Computed values

a shorted capacitor of tetragonal (P42/nmc) HfO2 (100) between O-ended RuO2(100) electrodes, 8 cation planes thick, clamped to the polar phase's lattice, pseudocubic indices, fourfold axis in the plane along the polar phase's long axis, rutile RuO2 strained to fit the film, abrupt single-domain model
functional: PBEsol on r2SCAN+rVV10 geometries
remark: not checked against measurements; the film's middle turned polar; an electrode reconstructed; an energy is sensitive to spin; an electrode reconstructed in the reference capacitor
energy relative to the same capacitor with the film in the polar phase: -43 meV per formula unit

shorted Ru(0001)/t-Hf₀.₅Zr₀.₅O₂(100) (P42/nmc)/Ru(0001) capacitor, 8 cation planes thick, ordered alloy, clamped to the polar phase's lattice, pseudocubic indices, fourfold axis in the plane along the polar phase's long axis, hcp Ru strained to fit the film, abrupt single-domain model
functional: PBEsol on r2SCAN+rVV10 geometries
remark: not checked against measurements; the electrode is strained by up to 5.9%
energy relative to the same capacitor with the film in the polar phase: 76 meV per formula unit
part of the energy relative to the polar capacitor that comes from the two interfaces and the field: 0.16 J/m2

shorted capacitor of monoclinic (P21/c) HfO2 (001) between RuAl(110) electrodes, 8 cation planes thick, clamped to the polar phase's lattice, twofold axis a along the polar phase's long axis, CsCl-type RuAl strained to fit the film, abrupt single-domain model
functional: PBEsol on r2SCAN+rVV10 geometries
remark: not checked against measurements
energy relative to the same capacitor with the film in the polar phase: -49 meV per formula unit
part of the energy relative to the polar capacitor that comes from the two interfaces and the field: 0.04 J/m2